Simulation summary

| Crystal | System | Functional | Remark | Transition level above valence band of amorphous Hf0.5Zr0.5O2 (+2/0) [eV] |
|---|---|---|---|---|
| V_O near the a-Hf₀.₅Zr₀.₅O₂/a-SiO₂ interface | mixed Hf/Zr coordination (2 Hf, 1 Zr), 2.7 Å inside a-Hf₀.₅Zr₀.₅O₂ from interface 1 | HISS | one site in one model; the glass itself may hold the carrier; includes a wider rearrangement of the stack; not converged with the cell's size; a lower structure may be missing; the same calculation in HSE06 missed its lab check | 5.17 |